Calculated properties

According to LAK on r2SCAN geometries, an O atom (neighbours Ga at 1.84 Å (which has 4 O), In at 2.09 Å (4 O), In at 2.14 Å (5 O); 2.75 Å from the defect) at an O vacancy (charge +2; the missing O was bonded to 2 In and 1 Ga; nearest metals In at 2.1 Å, In at 2.3 Å, Ga at 2.7 Å, Ga at 3.3 Å and Ga at 3.9 Å) in low-density amorphous InGaZnO₄ (4.75 g/cm³) (remark: such values missed their lab check; a learned potential made the glass) has a quadrupole coupling C_Q of ¹⁷O of 5.62 MHz and a field-gradient asymmetry η of 0.32.